First-principles data

| compound | system | theory | remark | result |
|---|---|---|---|---|
| bare (-111) surface of monoclinic ZrO2 | C atom (in C9H24HfN3; bonded to 3 H and N; one of 3 alike) of the adsorbed product of the step Hf(NEtMe)4 → Hf(NEtMe)3* + NEtMe*, coverage 0.75 per nm² | r2SCAN ΔSCF on r2SCAN+rVV10 geometries | not checked against measurements; the product may have lower forms | core-level C 1s binding-energy shift (relative to C bonded to 3 H and N in gaseous Hf(NEtMe)4, a mean over 4 such atoms) -0.22 eV; initial-state part of the C 1s shift (relative to C bonded to 3 H and N in gaseous Hf(NEtMe)4, a mean over 4 such atoms) 0.93 eV; final-state (screening) part of the C 1s shift (relative to C bonded to 3 H and N in gaseous Hf(NEtMe)4, a mean over 4 such atoms) -1.15 eV |
| hydroxylated monoclinic HfO2(-111) with terminal and bridging OH densities of 2.3 and 2.3 nm⁻² respectively | band of the bend of OH bonded to two Hf (the lower in wavenumber of 2 such; 2 modes per cell) at the reacting site before the step O-H* + ZrCl4 → O-ZrCl3* + HCl, 1.3 nm² cell | r2SCAN+rVV10 | not checked against measurements | infrared intensity (per cell, field normal to the surface) 60 km/mol |
| Cu(111) with no preadsorbed species | band of the C-C stretch of CH bonded to two C and Cu (mixed with the bend of CH bonded to two C and Cu; C-C stretch of CH bonded to two C; the higher in wavenumber of 2 such; one mode per cell) at the reacting site after the step RuCp2 → Ru(C5H5)* + C5H5*, 0.9 nm² cell | rev-vdW-DF2 | not checked against measurements; the product may have lower forms | infrared intensity (per cell, field normal to the surface) 0.0 km/mol |
| a-InGaO (In:Ga = 2:1) | O atom (bonded to 2 In and 1 Ga; 2.97 Å from the defect) at an O vacancy holding two H (charge +2; as one H on metal and a hydroxyl; the missing O was bonded to 2 In and 1 Ga; nearest metals Ga at 1.9 Å, In at 2.2 Å, In at 2.2 Å, In at 3.4 Å and In at 3.7 Å) | r2SCAN | not checked against measurements; a learned potential made the glass; without the cell's charged background, about 0.2 eV higher per unit of positive charge; with the core hole its sign may differ | initial-state O 1s binding-energy shift (relative to its element's mean in the defect-free film) -0.08 eV; initial-state O 1s binding-energy shift (relative to the same atom without the defect) 0.18 eV |
| aluminum nitride (AlN) | iridium substitutional on aluminum, net spin 2 μB at charge -2 and 1 μB at charge -3, in a metastable form at charge -3 | DD-r2SCAN | such values missed their lab check | vertical emission energy if radiative (electron capture at charge -2) 0.11 eV; vertical photoionization energy (electron release from charge -3) 1.82 eV; vertical emission energy if radiative (hole capture at charge -3) 4.83 eV; vertical photoionization energy (hole release from charge -2) 6.54 eV |
| β-Si3N4 (0001) surface with NH2 and NH densities of 6.0 and 6.0 nm⁻², respectively | reaction N-H* + SiHCl3 → N-SiHCl2* + HCl (first ligand exchange), 1.50 nm² cell | transition-state theory on r2SCAN+rVV10 | this method missed its lab check on barriers; a lower path may exist | log10 of the rate constant of crossing the barrier in s⁻¹ (from the adsorbed state, 100 °C) 8.1; log10 of the rate constant of crossing the barrier in s⁻¹ (from the adsorbed state, 200 °C) 8.9 |
| O vacancy near the interface of SiO2 on Si3N4 (model 2) | 3.2 Å into the amorphous SiO2 from interface 1, at a site bonded to 2 Si | HISS | one site in one model; the same calculation in HSE06 missed its lab check | transition level above valence band of amorphous Si3N4 (+2/0) 0.58 eV; transition level above valence band of amorphous Si3N4 (0/-1) 4.66 eV |
| Ge(100)-(2×1) with one SH and one H on each dimer, all SH on the same side of the dimer row | etch step (*Ge)2(*GeH)Ge(SH) + HF(g) + H2O(g) → (*Ge)2GeF(SH) + *GeH2 + H2O(g) (HF breaking the Ge-Ge dimer bond, with H2O as the proton's relay), at a site where one Ge atom starts bonded to S at 2.26, Ge at 2.45, Ge at 2.46, Ge at 2.50 Å, 1.28 nm² cell | rev-vdW-DF2//r2SCAN+rVV10 | r2SCAN+rVV10 missed its lab check on barriers | activation barrier (from the adsorbed state) 1.42 eV; transition-state energy (relative to the separated reactants) 0.39 eV; reverse barrier (from the adsorbed products) 0.94 eV |